ωB97X-D3(BJ) predicts that the gas-phase reaction of GaF$_{3}$ with CH$_{3}$C(O)OH to form Ga(CH$_{3}$C(O)O)F$_{2}$ by proton transfer and HF elimination has a d(Ga–O) of the new bond in the first product of 1.96 Å, a Ga–O Mayer bond order in the first product (new bond) of 1.23, a Ga Hirshfeld charge (first product) of 0.71 e, a length of the newly formed H–F bond in the second product of 0.93 Å and a Mayer bond order (MBO) of the newly formed H–F bond in the second product of 0.97.

B3LYP-D4/C-PCM gives the fourth transition state in the aqueous cleavage of the Ga-O bond of Ga(OH)2(H2O)-OSi(OH)3 (a cluster model of a silicate of Ga) by H2O2 (keeping its O-O bond) (3 further explicit waters, etchant at 1 mol/L, a path on which the metal first binds the new group; at this point: Ga-O breaks) a Ga–O distance to the leaving group of 2.752 Å and an unsigned wavenumber of the imaginary mode of 61 cm⁻¹.